DFT results

At the DFT (r2SCAN) level, Al<sub>2</sub>FeReTa<sub>2</sub> (Cmcm) shows a density ρ of 12.14 g/cm^3, an E<sub>compound</sub> − E<sub>competing</sub> phases of 79 meV atom⁻¹, a cohesive energy of 6.20 eV per atom and a density of states at the Fermi level of 0.57 per eV per atom.
According to DFT (r2SCAN), AlPd<sub>5</sub>Te<sub>2</sub> (I4/mmm) has a density ρ of 8.44 g/cm^3, an E<sub>compound</sub> − E<sub>competing</sub> phases of 32 meV atom⁻¹, a cohesive energy of 4.11 eV per atom and a density of states at the Fermi level of 0.41 per eV per atom.
According to DFT (r2SCAN), TiTaC2 (I41/amd) has a density ρ of 9.86 g/cm^3, an E<sub>compound</sub> − E<sub>competing</sub> phases of -3 meV atom⁻¹, a cohesive energy of 7.87 eV per atom and a density of states at the Fermi level of 0.27 per eV per atom.
At the DFT (r2SCAN) level, Tl<sub>2</sub>GeO<sub>3</sub> (Cmc2<sub>1</sub>) shows a density ρ of 7.80 g/cm^3, an E<sub>compound</sub> − E<sub>competing</sub> phases of 22 meV atom⁻¹ and a cohesive energy of 4.08 eV per atom.
According to DFT (r2SCAN), AgPt<sub>6</sub>Hf (P4/mmm) has a density ρ of 19.07 g/cm^3, a cohesive energy of 6.02 eV per atom and a density of states at the Fermi level of 0.88 per eV per atom.
According to DFT (r2SCAN), Cu<sub>4</sub>SiS<sub>4</sub> (Pnma) has a density ρ of 4.60 g/cm^3, an E<sub>compound</sub> − E<sub>competing</sub> phases of 67 meV atom⁻¹ and a cohesive energy of 3.97 eV per atom.
At the DFT (r2SCAN) level, NaY2S3 (P63/mmc) shows a density ρ of 3.69 g/cm^3, an E<sub>compound</sub> − E<sub>competing</sub> phases of 28 meV atom⁻¹, a cohesive energy of 5.19 eV per atom and a density of states at the Fermi level of 0.22 per eV per atom.
According to DFT (r2SCAN), ZnBa<sub>2</sub>TeO<sub>6</sub> (Fm-3m) has a density ρ of 6.92 g/cm^3, an E<sub>compound</sub> − E<sub>competing</sub> phases of -42 meV atom⁻¹ and a cohesive energy of 4.69 eV per atom.
At the r2SCAN+rVV10 level, Ga<sub>11</sub>AgO<sub>12</sub>F<sub>12</sub> (C2) shows a density ρ of 5.58 g/cm^3, an E<sub>compound</sub> − E<sub>competing</sub> phases of 39 meV atom⁻¹ and a cohesive energy of 4.55 eV per atom.
At the DFT (r2SCAN) level, Sr<sub>3</sub>B<sub>2</sub>N<sub>4</sub> (Cmmm) shows a density ρ of 3.80 g/cm^3, an E<sub>compound</sub> − E<sub>competing</sub> phases of 17 meV atom⁻¹ and a cohesive energy of 5.37 eV per atom. Experimentally, Sr3B2N4 (α, cubic, Im-3m) has a density of 3.8 g/cm³ (calculated from X-ray cell).
According to r2SCAN+rVV10, Cd<sub>3</sub>Co (I4/mmm) has a density ρ of 9.20 g/cm^3, an E<sub>compound</sub> − E<sub>competing</sub> phases of 225 meV atom⁻¹, a cohesive energy of 2.02 eV per atom and a density of states at the Fermi level of 0.34 per eV per atom.
According to r2SCAN+rVV10, Li<sub>2</sub>SiS<sub>3</sub> (Cmc2<sub>1</sub>) has a density ρ of 1.98 g/cm^3, an E<sub>compound</sub> − E<sub>competing</sub> phases of -14 meV atom⁻¹ and a cohesive energy of 4.09 eV per atom. Measurements on Li2SiS3 (Cmc21) find a density of 1.97 g/cm³ (equilibrium orthorhombic, calculated from lattice parameters).
According to DFT (r2SCAN), In2Nb4N3 (P-6m2) has a density ρ of 8.37 g/cm^3, a cohesive energy of 5.81 eV per atom and a density of states at the Fermi level of 0.369 per eV per atom.
According to DFT (r2SCAN), BaZn2Si2 (I4/mmm) has a density ρ of 5.27 g/cm^3, an E<sub>compound</sub> − E<sub>competing</sub> phases of -15 meV atom⁻¹, a cohesive energy of 3.21 eV per atom and a density of states at the Fermi level of 0.16 per eV per atom.
According to r2SCAN+rVV10, Cd4SeS3 (Pmn21) has a density ρ of 5.02 g/cm^3, an E<sub>compound</sub> − E<sub>competing</sub> phases of 2 meV atom⁻¹ and a cohesive energy of 2.93 eV per atom.
According to r2SCAN+rVV10, Cd<sub>2</sub>CaSr<sub>2</sub>As<sub>2</sub>Se<sub>2</sub> (R-3m) has a density ρ of 5.17 g/cm^3, an E<sub>compound</sub> − E<sub>competing</sub> phases of 11 meV atom⁻¹ and a cohesive energy of 3.73 eV per atom.
According to r2SCAN+rVV10, ordered IrTe<sub>1.5</sub>Se<sub>1.5</sub> (R-3) has a density ρ of 8.53 g/cm^3, an E<sub>compound</sub> − E<sub>competing</sub> phases of 273 meV atom⁻¹, a cohesive energy of 3.86 eV per atom and a density of states at the Fermi level of 0.56 per eV per atom.
At the r2SCAN+rVV10 level, BiLuLi<sub>2</sub>Te<sub>4</sub> (P2/m) shows a density ρ of 6.63 g/cm^3, an E<sub>compound</sub> − E<sub>competing</sub> phases of 15 meV atom⁻¹ and a cohesive energy of 3.57 eV per atom.
According to DFT (r2SCAN), HfCr<sub>2</sub>InK<sub>2</sub>Se<sub>8</sub> (C2) has a density ρ of 4.73 g/cm^3, an E<sub>compound</sub> − E<sub>competing</sub> phases of 27 meV atom⁻¹, a cohesive energy of 3.80 eV per atom and a density of states at the Fermi level of 0.31 per eV per atom.
At the DFT (r2SCAN) level, CuBaGe (P6<sub>3</sub>/mmc) shows a density ρ of 5.83 g/cm^3, an E<sub>compound</sub> − E<sub>competing</sub> phases of 70 meV atom⁻¹, a cohesive energy of 3.68 eV per atom and a density of states at the Fermi level of 0.69 per eV per atom.
According to r2SCAN+rVV10, ReCu<sub>2</sub>Cl<sub>6</sub> (R-3) has a density ρ of 4.59 g/cm^3, an E<sub>compound</sub> − E<sub>competing</sub> phases of 26 meV atom⁻¹ and a cohesive energy of 3.48 eV per atom.
According to r2SCAN+U, V<sub>3</sub>CeCa<sub>3</sub>KO<sub>13</sub> (P-1) has a density ρ of 3.74 g/cm^3 and an E<sub>compound</sub> − E<sub>competing</sub> phases of 25 meV atom⁻¹.
At the DFT (r2SCAN) level, Rb<sub>2</sub>Si<sub>4</sub>O<sub>9</sub> (P6<sub>3</sub>/m) shows a density ρ of 3.77 g/cm^3, an E<sub>compound</sub> − E<sub>competing</sub> phases of 6 meV atom⁻¹ and a cohesive energy of 5.90 eV per atom. In the lab, Rb2Si4O9 (amorphous) shows a density of 2.862 g/cm³.
At the DFT (r2SCAN) level, calcite-type InBO3 (R-3c) shows a density ρ of 5.50 g/cm^3, an E<sub>compound</sub> − E<sub>competing</sub> phases of -90 meV atom⁻¹ and a cohesive energy of 5.71 eV per atom.